Formula & Space group & Theory & Magnetic moment [μB per atom] \\
\hline
Sr4Ca3Pd17 & P-43m & DFT (r2SCAN) & 0.00 \\
Ni6Cr2O9 & P-31m, No. 162 & hybrid DFT (HSE06) & 0.00 \\